B1 MgO by PBE+D3 (remark: doubtful: it includes the strain energy of another functional's geometry) => E<sub>form</sub> -2.8 eV/atom; vs measured: formation enthalpy = -601.7 kJ/mol (298.15 K, coarse-grained)
MgZnSe2 [P3m1], (11-20) surface, 8.3 Å film by HSE06+D4 => theoretical direct band gap 3.340 eV